Simulation summary

Formula & Symmetry & Functional & Result \\
\hline
BaYCu10 & Pmmm & r2SCAN & hyperbolic spectral bandwidth Δ(ħω) 0.00 eV; avg. Im ε_inter for λ from 800 to 2500 nm 39 \\
Ba6As3O & Cmc21 & r²SCAN+rVV10 & average net Bader charge per Ba atom 1.24 e; average net Bader charge per As atom -1.96 e; average net Bader charge per O atom -1.47 e \\
Y3Sc4Ir4 & Immm & r2SCAN & absorption cross section per unit volume of a small sphere in water from 400 to 700 nm 14 μm²/μm³; absorption cross section per unit volume of a small sphere in water from 700 to 1350 nm 5.3 μm²/μm³ \\
monoclinic CsBSe3 & Cc, no. 9 & r²SCAN + SOC & spin-splitting energy ΔE (VB) 9 meV; conduction-band spin splitting Δ_c 44 meV \\